Formula; Space group; Case; Method; Remark; Result
reaction Rh(MeCp)(chd)* → Rh(MeCp)* + chd* on Rh(211) precovered with 7.3 CO per nm²; -; 1.78 nm² cell, chd: 1,3-cyclohexadiene; rev-vdW-DF2; "this method missed its lab check on clean surfaces' barriers; the saddle has no imaginary mode on a rigid slab; the layer rearranges into a higher form than its reference, and a lower one may exist; the saddle is mainly another motion than the bond's breaking; the clean surface's value is doubtful; it binds differently on the clean surface"; change in transition-state energy from the clean surface, with both energies relative to the gas 2.25 eV
amorphous phase of In-Ga-Zn-O with 3:1:1 cation stoichiometry; -; "O atom (bonded to 3 In and 1 Ga; 2.76 Å from the defect) at an O vacancy holding one H (charge +1; as H on metal; the missing O was bonded to 3 In; nearest metals In at 2.0 Å, In at 2.1 Å, In at 2.3 Å, Zn at 2.8 Å and Ga at 3.3 Å)"; LAK on r2SCAN geometries; "such values missed their lab check; a learned potential made the glass; includes a lasting rearrangement of the glass"; nuclear quadrupole coupling constant C_Q of ¹⁷O 2.72 MHz
TiSi (titanium monosilicide); Pnma, no. 62; Pd diffusion via vacancies, replacing titanium, paired with a titanium vacancy, axes b < c < a, rich limits from the pure elements or spontaneous vacancy formation, competing compounds not considered; PBEsol on r2SCAN geometries; "the same calculation in r2SCAN missed its lab check; diffusion in real samples may be far faster"; "activation energy of diffusion with equilibrium vacancies, Ti-rich 6.29 eV; activation energy of diffusion with equilibrium vacancies, Si-rich 4.58 eV"
HfO2; Pca21; Si on Hf's site next to Zr on Hf's site, charge +1, spin 1/2, about C1 symmetry, nucleus: Hf with 7 O at 2.05 to 2.32 Å, 3.54 Å from the atom with the most spin; r2SCAN on HSE06 geometries; the electron may be partly the host's own; site spin magnetisation (Voronoi-cell integration) -0.002 electrons
sphalerite-structure GaN:(Be,Si) with 12.5 at.% Be and 12.5 at.% Si relative to all cations; -; no applied stress, one SQS realization with cell contents Ga36Be6Si6N48; HSE06 on r2SCAN+rVV10 geometries; not checked against measurements; ΔE relative to wurtzite -13.6 meV per formula unit
beta-Si3N4 (0001) surface bearing 6.0 NH2 and 6.0 NH per nm²; -; etch step (*N)2(*NH)SiF + HF(g) + H2O(g) → (*N)2SiF2···*NH2 + H2O(g) (HF adding across the Si-N back bond (to *NH), with H2O as the proton's relay), simulation cell with a 1.50 nm² cross-section parallel to the surface; HSE06-D3(BJ)//r2SCAN+rVV10; "r2SCAN+rVV10 missed its lab check on barriers; a lower path may exist"; "intrinsic activation energy (relative to the adsorbed reactant) 1.57 eV; E_TS relative to the separated reactants 0.26 eV; reverse barrier from an intermediate 0.94 eV; overall activation barrier including product desorption (maximum energy increase from any state to a subsequent one) 1.57 eV"
BN; P63mc; wurtzite structure, in shear on (0001) along [1-100], other stresses relaxed; DFT-r2SCAN; -; "length of the most stretched B–N bond at 0% shear strain 1.561 Å; length of the most stretched B–N bond at 1.4% shear strain 1.567 Å; length of the most stretched B–N bond at 3.5% shear strain 1.576 Å; length of the most stretched B–N bond at 7% shear strain 1.593 Å; length of the most stretched B–N bond at 10.5% shear strain 1.612 Å; length of the most stretched B–N bond at 14% shear strain 1.633 Å"
HfSiO4; I41/amd; interstitial Ag; DFT-r2SCAN; -; "Bader charge of the Ag atom in charge state +3 1.09 e; Bader charge of the Ag atom in charge state +2 0.87 e; Bader charge of the Ag atom in charge state +1 0.55 e; Bader charge of the Ag atom in charge state -1 -0.29 e"
bare iridium (111) substrate; -; band of the antisymmetric C-H stretch of CH3 bonded to Ir (2 modes per cell) at the reacting site after the step Pt(MeCp)Me3 → Pt(MeCp)Me2* + Me*, cell covering 1.0 square nanometres; r2SCAN+rVV10; "not checked against measurements; other bonds also changed, which the equation doesn't show; the product may have lower forms"; out-of-plane IR intensity per cell 0.0 km/mol
Ti(OiPr)4 adsorbed on bare rutile TiO2(110); -; coverage 0.65 per nm², intact; RPBE-D3//r2SCAN+rVV10; "not checked against measurements; depends on the slab's thickness; at best metastable, as a reacted form is lower in r2SCAN+rVV10"; adsorption energy (negative if bound) -2.17 eV
homogeneous gas-phase protolytic reaction between NiCl2 and PH3 producing Ni(PH2)Cl and HCl; -; -; ωB97X-D3(BJ); -; "S(TS) − S(separated reactants) at 298 K and 1 bar on the triplet path -121.6 J/(mol K); change in zero-point energy on going from the free reactants to the triplet transition state -4.4 kJ mol⁻¹"
amorphous phase of In-Ga-Zn-O with 1:2:1 cation stoichiometry; -; "O atom (bonded to 2 Ga and 1 Zn; 2.74 Å from the defect) at an O vacancy (charge 0; the missing O was bonded to 2 Ga and 1 Zn; nearest metals Ga at 1.6 Å, Ga at 1.9 Å, Zn at 2.6 Å, Ga at 3.0 Å and Ga at 3.1 Å)"; HSE06 on r2SCAN geometries; "such values missed their lab check; a learned potential made the glass"; nuclear quadrupole coupling constant C_Q of ¹⁷O 5.89 MHz
bixbyite In2O3; Ia-3; N on O's site next to Zn on In's site, charge +1, spin 1/2, on the In site with 6 O at a mean 2.19 Å, about C1 symmetry, nucleus: Zn with 5 O at 2.02 to 2.15 Å, part of the defect, 2.34 Å from the atom with the most spin; DFT-HSE06; -; "eQV_zz/h (⁶⁷Zn) 24.1 MHz; η_EFG 0.55; site spin magnetisation (Voronoi-cell integration) 0.012 electrons; spin-up minus spin-down s occupation in the atom's PAW sphere -0.006 electrons; integrated p spin density inside the atomic PAW sphere -0.005 electrons; d-projected spin magnetization within the atom's PAW sphere 0.018 electrons"
4H-silicon carbide; -; H_i–C_i complex, net magnetization 0 μB (q = +1), 1 μB (q = 0); DFT-HSE06; such energies were too low in their lab check; "vertical emission energy for radiative capture of an electron by the defect in charge state +1 1.31 eV; Franck-Condon photoionization energy for electron release from charge 0 2.24 eV; vertical optical emission energy, defect to valence band, charge 0 before capture 0.90 eV; vertical optical ionization energy, hole to the valence band, initial charge state +1 1.83 eV"
gaseous In(SiMe3)Cl2; -; name: dichloro(trimethylsilyl)indium; binary-encounter-Bethe (BEB) theory on Hartree-Fock orbitals with an ωB97M-V threshold; this method missed its lab check; total electron-impact ionization cross section at the peak 21.3 Å²
ordered Hf0.5Zr0.5O2; Pc, no. 7; Sr_Hf–C_O complex, polar orthorhombic phase, alternating Hf/Zr (001) layers, charge state -1, S = 1/2, O site coordinated by 2 Hf and 1 Zr (average distance 2.11 Å), approximately C1 symmetry; DFT-HSE06; -; "spin population summed over all C atoms 0.70 electrons; spin population summed over all Hf atoms 0.04 electrons; spin population summed over all O atoms 0.23 electrons; spin population summed over all Sr atoms 0.01 electrons; spin population summed over all Zr atoms 0.02 electrons"